| formula | symmetry | case | method | remark | result |
|---|---|---|---|---|---|
| tetragonal Mg1 Te2 Zn1 | I-42d, No. 122 | (110)-plane biaxial strain: +0.5% | PET-OMAD-S (machine-learned potential) | without LO-TO splitting | top optical phonon 252 cm⁻¹ |
| monoclinic S4 Sc4 Se1 Te1 | C2/m, No. 12 | - | HSE06 | - | lowest optical phonon at the zone centre (negative if imaginary) 25.22 cm⁻¹ |
| Li2TeO3 | P321 | - | r2SCAN | - | mean electron mass 1.32 electron masses |
| TaZrV2N4 | Pmm2 | - | r2SCAN | - | electron-phonon coupling constant λ 0.381; electrons' mean free path at 300 K 3.347 nm |
| orthorhombic Ca2 F6 Hg1 | Immm, No. 71 | (001)-plane biaxial strain: +2.4% | r2SCAN | - | longest distance from F to its first shell of neighbours 2.877 Å; strain normal to the (001) plane -2.411 % |
| Br3F | Cmc21 | - | HSE06+D3 | without LO-TO splitting | top optical phonon 535 cm⁻¹ |
| KBa2TaO5 | Immm | - | LDA | doubtful: it includes the strain energy of another functional's geometry | energy of formation -3.0 eV per atom |
| LuScAsTe | R3m | - | LAK | - | calculated band gap 0.0 eV |